Calculated properties

Formula & Space group & Case & Functional & Remark & Magnetic moment per atom [Bohr magnetons per atom] \\
\hline
MnGaSr2O5F & Pmmm, #47 & +3% shear deformation between [100] and [001] & DFT (PBE) & not the ground state & 0.30 \\
manganese iron nickel oxide MnFeNiO4 & Imma, #74 & pressurized to 7.5 GPa & r2SCAN meta-GGA & - & 0.14 \\
calcium manganese antimonide CaMnSb2 & I4/mmm, #139 & - & DFT (PBE) & not the ground state & 0.87 \\
manganese sulfide & - & nanosheet & DFT-LDA & - & 0.48 \\
WFeZn2 & P4/mmm & - & r2SCAN meta-GGA & - & 0.71 \\
Pd-Ni compound PdNi & R-3m, #166 & uniaxial [11-20] strain of -1.5%, laterally clamped & WC & - & 0.51 \\
Co-Au-Ag compound CoAuAg2 & Pmm2, #25 & (010)-layered antiferromagnetic order & DFT (PBEsol) & - & 0.00 \\
Fe-Mo compound FeMo & Pm-3m, #221 & - & vdW-DF-cx & - & 0.90 \\